Sc<sub>3</sub>Ta<sub>2</sub>NbC<sub>6</sub>, (010) surface slab, ~14 Å slab cut parallel to {11-20} of the hexagonal parent structure, with Zr occupying the outermost Sc sites by r2SCAN meta-GGA => E<sub>vac</sub> − E<sub>F</sub> 3.78 eV
AgAl2Te4 (space group P-42m), neutral Ag vacancy, 28-atom cell by mBEEF => mean density of states in a window of roughly ±0.4 eV centred on E<sub>F</sub> 0.205 states/eV per atom
Hf<sub>2</sub>Ni<sub>2</sub>Zn<sub>3</sub> (space group #12), (1 0 0) surface, 8.2 Å thick by vdW-DF-C09 => mean density of states in a window of roughly ±0.2 eV centred on E<sub>F</sub> 0.767 states/eV per atom
TaW<sub>2</sub>Mo<sub>3</sub>C<sub>3</sub> (space group #8), neutral carbon-site vacancy (VC) (next to 2 Mo, 2 Ta and 2 W), 27 atoms per supercell, pure elements as reference by r2SCAN meta-GGA (remark: doubtful: it includes the strain energy of another functional's geometry) => defect formation enthalpy ΔH<sub>f</sub> 1.13 eV
LaCuAlSi<sub>2</sub> (space group #119), (1 0 0) surface, 6.1 Å thick by HSEsol => calculated band gap 0.00 eV
Ba<sub>3</sub>LaTa<sub>2</sub>O<sub>9</sub> (space group #164), substitutional antimony impurity at the tantalum site (SbTa), substituted fraction x = 1/6 by HSE12s (remark: doubtful: the average over energy may be far from the value at the Fermi level itself, and can even change the other way) => mean density of states in a window of roughly ±0.4 eV centred on E<sub>F</sub> 0.136 states/eV per atom
Li2SrSnSe4 (space group I-42m), Cd substituting for Li, 1 in 8 by HSE06 hybrid DFT => calculated width of the largest electronic gap close to E<sub>F</sub> 2.385 eV, calculated energy gap between occupied and unoccupied states 0.000 eV
Rh<sub>2</sub>CoAl, (11-20) surface slab, film thickness ~8 Å by WC => E<sub>vac</sub> − E<sub>F</sub> 4.30 eV